Simulation summary

the gas-phase dissociative ionization e⁻ + HfCl3(NMe2) → HfCl3 + NMe2⁺ + 2 e⁻ was studied in PBE0-D3(BJ)//ωB97X-D3(BJ) (remark: not checked against measurements; a ground state's spin is unsure; the ion is taken intact, though it has a lower isomer), where its thermochemical threshold energy at 0 K equals 12.78 eV.
An O atom (bonded to 1 In, 2 Ga and 1 Zn; 2.86 Å from the defect) at an O vacancy (charge 0; the missing O was bonded to 2 Ga and 1 Zn; nearest metals Ga at 1.4 Å, Ga at 1.7 Å, Zn at 2.0 Å, Zn at 3.0 Å and In at 3.2 Å) in amorphous In-Ga-Zn oxide (In:Ga:Zn = 2:1:2) was studied in LAK on r2SCAN geometries (remark: such values missed their lab check; a learned potential made the glass), where its quadrupole coupling C_Q of ¹⁷O equals 3.60 MHz.
an excess Ru atom in BPSG with B:P:Si = 3:2:14 (E$_F$ = E$_{CBM}$ − E$_g$/2) was studied in PBEsol on r2SCAN geometries (remark: not checked against measurements; the glass is a bond-switching model), where its most stable charge state equals 0.00 e.
gaseous Ni(CO)2(PMe3) (name: dicarbonyl(trimethylphosphine)nickel) was studied in ωB97M-V//ωB97X-D3(BJ), where its C 2p share of the extra electron's orbital in the relaxed anion equals 54 %, its O 2p share of the extra electron's orbital in the relaxed anion equals 18 %, its P 3p share of the extra electron's orbital in the relaxed anion equals 8 %, its share of the extra electron's orbital in the relaxed anion that lies outside the free atoms' occupied shells equals 17 % and its root-mean-square radius of the extra electron's orbital in the relaxed anion equals 2.5 Å.
The reaction OH* + MeSO3H → O3SMe* + H2O (surface group's replacement) on α-cristobalite SiO2(101) with 4.9 single silanols per nm² (1.63 nm² cell) was studied in HSE06-D3(BJ)//r2SCAN+rVV10 (remark: not checked against measurements), where its activation barrier (from the adsorbed state) equals 0.95 eV, its transition-state energy (relative to the separated reactants) equals -0.14 eV and its reverse barrier (from the adsorbed products) equals 0.77 eV.
Within ωB97M-V//ωB97X-D3(BJ), gaseous CoCp2 (name: bis(cyclopentadienyl)cobalt) (remark: not checked against measurements; a ground state's spin is unsure) is found to have a vertical electron affinity of 0.27 eV and an adiabatic electron affinity of 0.84 eV.
Al$_{Ge}$ in rutile GeO$_2$ in P4$_2$/mnm, #136 (charge state -1, free-carrier scattering neglected, defect concentration 1 × 10²⁰ cm⁻³, T = 300 K, RTA) was studied in r2SCAN + T-matrix and Boltzmann transport (remark: this method missed its lab check on dopants that give free carriers; the defect's scattering is probably a little low), where its phonon frequency (below which 50% of the heat is carried) equals 3.9 THz and its phonon mean free path (below which 50% of the heat is carried) equals 75 nm.
Within rev-vdW-DF2, an adlayer of CH3O on Ru/Si-terminated CsCl-type RuSi(110) (0.97 nm² cell) is found to have a work function (1.0 per nm²) of 4.93 eV, a mean Bader charge per adsorbate (1.0 per nm²) of -0.81 e, a work function (2.1 per nm²) of 4.37 eV, a mean Bader charge per adsorbate (2.1 per nm²) of -0.79 e, a work function (4.1 per nm²) of 3.92 eV and a mean Bader charge per adsorbate (4.1 per nm²) of -0.79 e.
the reaction RuOF4(g) + 2 NH3(g) → Ru(s) + N2(g) + H2O(g) + 4 HF(g) was studied in rev-vdW-DF2 (remark: this method missed its lab check, putting depositions too far uphill), where its electronic reaction energy equals -3.04 eV, its reaction free energy with each gas at 1 bar (200 °C) equals -5.16 eV, its reaction free energy with each gas at 1 bar (300 °C) equals -5.56 eV and its reaction free energy with each gas at 1 bar (400 °C) equals -5.97 eV.
Within PBEsol ΔSCF on r2SCAN+rVV10 geometries, a C atom (bonded to 3 H and C) of intact adsorbed EtSH on pristine molybdenum (110) substrate (adsorbed at a surface density of 0.89 × 10¹⁴ per cm²) (remark: its lab check passed, but had no case like this; at best metastable, as a reacted form is lower; the hole is probably overscreened in this small cell; a charge-transfer final state, so the main line may lie higher) is found to have a core-level C 1s binding energy (from the Fermi level, calibrated to one measured line) of 285.28 eV.
Within rev-vdW-DF2//r2SCAN+rVV10, the etch step *GaCl2 + *N + HF(g) + H2O(g) → *GaCl2-F + *N-H + H2O(g) (HF splitting its H-F bond over GaCl2 and N, with H2O as the proton's relay) on GaN(0001), with three Cl for every four top Ga atoms (1.05 nm² cell) (remark: not checked against measurements; other bonds change too; the polar slab has an unscreened field) is found to have a co-adsorption energy of both molecules before reaction (negative if bound) of -1.25 eV.
a near-interface C dangling bond with three Si neighbours in SiO$_2$ on the polar 4H-SiC surfaces (0.8 Å into the 4H-SiC from interface 2, the C face, (000-1), of 4H-SiC against SiO2, total charge 0, reaction: C• + H2 → C-H + H) was studied in RPBE (remark: one path at one site in one model; the products have a lower arrangement; the same calculation in HSE06 missed its lab check), where its energy of the final state relative to the neutral dangling bond alone and H2 in the gas equals 0.86 eV.
a V_O in a stack of (010) m-ZrO$_2$ between (001) TiN electrodes (within the monoclinic ZrO$_2$ layer, d = 7.2 Å from the electrode's outermost plane, interface 1, 3 Zr neighbours, 9.2×10¹³ cm^-2) was studied in r2SCAN meta-GGA (remark: one site in one model; includes a wider rearrangement of the stack; not checked against measurements), where its formation energy at the electrode's Fermi level (against O2 molecules) equals 6.05 eV, its scavenging energy to move this site's O into the electrode (negative if favourable) (in a vacancy of N that the electrode already has) equals 1.48 eV and its energy to move this site's O to the nearer interface (negative if favourable) equals 0.52 eV.
A Zn atom (neighbours O at 1.85, 1.85 and 2.09 Å; H at 1.68 Å; nearest metal Ga at 3.10 Å; 1.68 Å from the defect) at interstitial H (charge 0; as H on metal; nearest metals Zn at 1.7 Å, Ga at 2.0 Å, Zn at 3.3 Å, Zn at 3.7 Å and In at 3.7 Å) in a-InGaZnO$_4$ at a low density of 4.75 g/cm³ was studied in LAK on r2SCAN geometries (remark: a learned potential made the glass; the structure isn't a minimum in HSE06; the isotropic part lacks core polarization; this form is never the stable one in HSE06), where its isotropic ⁶⁷Zn hyperfine coupling equals -73.0 MHz, its principal ⁶⁷Zn hyperfine value (smallest in size) equals -59.0 MHz, its principal ⁶⁷Zn hyperfine value (middle in size) equals -64.0 MHz and its principal ⁶⁷Zn hyperfine value (largest in size) equals -98.0 MHz.
Within HSE06 ΔSCF on r2SCAN geometries, B on Si's site next to a vacancy of Si in diamond cubic Si in Fd-3m (charge +1, atom: Si with 1 B at 2.04 Å and 3 Si at 2.38 to 2.39 Å, 2.0 Å from the defect) (remark: such values missed their lab check; one k-point can split like atoms by about 0.3 eV; the frozen core may make Si's shifts 10 to 20% too large) is found to have a core-level Si 2p binding-energy shift (relative to the perfect crystal) of 0.24 eV.
Within rev-vdW-DF2, Ti(NH$_3$)F adsorbed on the N/Ti-terminated TiN(100) surface is found to have a net Bader charge on the adsorbate of 0.34 e, a work function change on adsorption (one adsorbate per 1.07 nm²) of -0.63 eV and a highest harmonic wavenumber of the adsorbate of 3364 cm-1.